With HSE06, we obtain for CsLaO₆Ti₂ [P4/mmm] a computed band gap of 3.00 eV.

With LDA, we obtain for Br₄I₂Rb₂Ti [C2/m] (remark: doubtful) an electron effective mass of 1.19 m_e.